First-principles data

With HSE, we obtain for Ga on Hf's site next to Si on Hf's site in HfZrO4 [Pc] (polar orthorhombic phase, Hf and Zr in alternate (001) planes, charge 0, spin 1/2, about C1 symmetry, nucleus: Zr with 7 O at 2.01 to 2.39 Å, 2.39 Å from the atom with the most spin) (remark: a lower, rearranged state exists; the isotropic part lacks core polarization) an axial ⁹¹Zr hyperfine coupling b (A∥ = a + 2b) of -0.34 MHz.
Calculations on Pt on Zr's site in monoclinic ZrO2 [P21/c] (charge +1, spin 1/2, about C1 symmetry, nucleus: Zr with 7 O at 2.03 to 2.38 Å, 2.38 Å from the atom with the most spin) with r²SCAN on HSE06 geometries (remark: hardly checked against measurements for such a metal; the isotropic part lacks core polarization; in a test radical the isotropic part was over 25% off the all-electron value) yield an axial ⁹¹Zr hyperfine coupling b (A∥ = a + 2b) of 0.32 MHz.